| Compound | Symmetry | Case | Theory | Result |
|---|---|---|---|---|
| La₂PtSi₆ | Amm2 | - | DFT (r2SCAN) | theoretical energy band gap 0.00 eV |
| LiTl₃Ga₃Bi | P4mm | +3.6% shear strain between [110] and [001] | DFT (PBEsol) | mean NN distance 2.924 Å; distance from bismuth to the closest atom in its first coordination shell 3.013 Å; longest Bi–X distance (X = first-shell neighbor) 3.749 Å |